First-principles data

crystal & system & functional & remark & dopant or impurity segregation energy, bulk Cu substitutional site as zero (negative if trapped) [eV] \\
\hline
sulfur at a Σ = 27 (115)[1$\bar{1}$0] symmetrical tilt boundary in an fcc copper bicrystal & solute at the Cu site with the most free volume, 1 atom per 1.00 nm² & r2SCAN meta-GGA & this method missed its lab check & -0.20 \\